DFT results

[r2SCAN+rVV10] α-cristobalite-type SiO2(101) with 4.9 CH3/nm² attached to surface silicon atoms, surface C atom (bonded to 3 H, and to Cl of the adsorbate; 1.5 Å above the adsorbate-free surface's top heavy atom) beside reacted Cl2 (split into CH3Cl (with CH3 from the slab, with no bond to the surface) and Cl (on Si)), coverage 0.61 per nm² (remark: other products may be lower): bond length d(C-H) = 1.09 Å, surface–adsorbate C–Cl bond length = 1.79 Å